Calculations on CaMgSn2O6 (Imm2) with r²SCAN yield a m_e* of 0.33 m₀.
Calculations on monoclinic SrSn₅Te₆ (C2/m, #12) with r²SCAN yield a m_e* of 0.14 m₀.
With mBEEF, we obtain for SnAsS3 (R-3) a m_e* of 0.55 m₀.
Calculations on tetragonal LiMg₂GaS₄ (I-42m, #121) with PBEsol+D3 yield a m_e* of 0.28 m₀.
With r²SCAN, we obtain for SrCd3In6O12Te (R3m) a m_e* of 0.23 m₀.
Calculations on rhombohedral PbCdSTe (R3m, #160) with GGA-PBEsol yield a m_e* of 0.14 m₀.
Calculations on orthorhombic ScAgZrS₄ (Imma, #74) with r2SCAN+rVV10 yield a m_e* of 0.34 m₀.
With SCAN+rVV10, we obtain for rhombohedral YSbO₃ (R3m, #160) a m_e* of 0.66 m₀.
With LDA, we obtain for trigonal CsMgSbBr₆ (P312, #149) (remark: doubtful) a m_e* of 1.06 m₀.
Calculations on monoclinic Cu₂CdGeSTe₃ (Cm, #8) with HSE (remark: doubtful) yield a m_e* of 0.11 m₀.
With r²SCAN, we obtain for orthorhombic InAsO₄ (C222₁, #20) a m_e* of 0.39 m₀.
With GGA-PBEsol, we obtain for monoclinic AgZn₂AlSeS₃ (Cm, #8) a m_e* of 0.17 m₀.